Calculated properties

Q: What does RPBE give for Sc3AlN4 in P2/c (remark: doubtful: it includes the strain energy of another functional's geometry)?
A: The total energy with respect to the I4/mmm-ordered phase is -20.43 meV per atom.

Q: What does r2SCAN+rVV10 give for Pb3STe2 in I4/mmm (I4mm order) (remark: doubtful: it includes the strain energy of another functional's geometry)?
A: The total energy with respect to the I4/mmm-ordered phase is 0.013 meV per atom.